Calculated properties

- Zn3Hg2Mg3S8 [P3m1, no. 156], keeping the Cd3Hg2Zn3S8 lattice: DFT-HSE06 calculated E_g^dir 1.918 eV
- GaCuMn2 [F-43m, no. 216]: DFT-r2SCAN net magnetization 0.06 μB/atom
- FeNiAs [P-62m], spins up-up-down: DFT-PBEsol avg. NN distance r_NN 2.313 angstrom
- InAl2NSb2 [Cm]: DFT-r2SCAN enthalpy of formation -0.31 eV atom⁻¹
- InAu2PdCo [P3m1, no. 156], uniaxial [0001] strain of -2%: HISS calculated energy gap 0.00 eV
- In3Ru [P42/mnm, no. 136], ε_biax = +1% in the (110) plane: DFT-r2SCAN calculated E_g^dir 0.674 eV
- HfZr2NbS8 [I4/mmm]: MACE-MPA-0 (machine-learned potential) atomic volume 19.9 Å³/atom
- AgSr5 [P4/mmm, no. 123]: TM DOS within ~0.2 eV of E_F 1.180 states/eV per atom
- Al5Pd2NiCo2 [P-1, no. 2]: DFT-HSE06 calculated energy gap 0.00 eV
- Pd2Ru3Ta3 [Pmmm, no. 47], ε_biax = -0.75% in the (100) plane: PET-OMat-S (machine-learned potential) atomic volume 15.5 Å³/atom
- Ni2Au7 [P-31m, no. 162], uniaxial [1-100] strain of -1%: DFT-r2SCAN atomic volume 16.1 Å³/atom
- ZnAuNi3 [C2/c, no. 15]: DFT-HSE06 atomic volume 12.4 Å³/atom
- CdSr2MoO5 [Immm]: DFT-PBEsol atomic volume 15.7 Å³/atom
- trirutile VTa2O6: r²SCAN+SOC (remark: not the ground state) highest spin magnetic moment among all atomic sites 2.442 μB, largest magnitude of the atomic orbital moment μ_L 0.041 μB
- BaAgAlF6 [P312]: PET-MAD-S 1.6 (machine-learned potential) C44 26.28 GPa, isotropic Poisson ratio (VRH) 0.390, longitudinal acoustic velocity (polycrystalline average) 4.178 km/s, v_t (polycrystal) 1.776 km/s, θ_D from elastic constants 235.9 K
- zincblende InSb: DFT (LDA) G_Hill 22.08 GPa, VRH-averaged elastic modulus E 57.41 GPa, C11 67.33 GPa, C12 38.18 GPa, C44 29.16 GPa, isotropic Poisson ratio (VRH) 0.300; vs lab value: shear modulus 24.2 GPa (zincblende, isotropic polycrystal average), Young's modulus 61.9 GPa (zincblende, isotropic polycrystal average), C11 67.2 GPa (single crystal, 298 K, adiabatic), C12 36.7 GPa (zincblende, 298 K), C44 30.2 GPa (ZnS type, single crystal, adiabatic), Poisson's ratio 0.27 (sphalerite)